| Compound | Space group | Case | Method | Result | measured |
|---|---|---|---|---|---|
| α-cristobalite germanium(IV) oxide | - | - | r2SCAN | modulus of rigidity (G) 26 GPa; Young's modulus (Y) 54 GPa | GeO2 (amorphous): shear modulus = 18 GPa; GeO2 (amorphous, vitreous): Young's modulus = 43.3 GPa (298 K) |
| tetragonal BaTa18Mo16As4 | No. 123 | - | r²SCAN+rVV10 | modulus of rigidity (G) 75 GPa; Young's modulus (Y) 197 GPa | - |
| brookite (titanium(IV) oxide) | - | - | HSE06 | E_form -3.2 eV/atom | formation enthalpy = -941.8 kJ/mol (brookite, 298 K) |
| Sr6CaAl4O12Te | P4/mmm | - | r2SCAN | V/N 14 A^3/atom | - |
| tetragonal ZnTeO4 | No. 83 | - | PBEsol | mass per unit volume 5.07 g/cc; decomposition energy ΔEd (compound minus competing phases) 58 meV atom⁻¹ | - |
| pyrite-type CdSe2 | No. 205 | - | QSGW with the vertex | QP energy gap at the vertex-corrected QSGW level 1.75 eV; minimum direct band gap from QSGW with vertex corrections 1.97 eV | - |
| orthorhombic NaBaCuSe2 | No. 70 | - | r2SCAN | magnetic moment per atom 0.0 μB per atom | - |
| trigonal Ti2Pt2N | No. 164 | (0001) surface | r2SCAN | specific surface energy 1.1 J m⁻² | - |
| monoclinic CsCuTeS7 | No. 4 | - | PBEsol | modulus of rigidity (G) 4 GPa; Young's modulus (Y) 9 GPa | - |
| orthorhombic MgAl2Sb2Te | No. 44 | - | r²SCAN+rVV10 | bulk modulus B 49 GPa | - |
| orthorhombic TlCo3O6 | No. 63 | - | r2SCAN | modulus of rigidity (G) 54 GPa; Young's modulus (Y) 138 GPa | - |
| orthorhombic Ca3Y3Ir4Ge2Si4 | No. 38 | - | r2SCAN | V/N 20 A^3/atom | - |